| compound | space group | system | method | result |
|---|---|---|---|---|
| CdHgZn2Te4 | I-4, tetragonal | - | PBEsol | volume per atom 31.0 A^3/atom |
| GeSi5N8 | I-4, tetragonal | -1.5% uniaxial strain along [110] | HSE06@PBE | calculated band gap E_g 5.25 eV |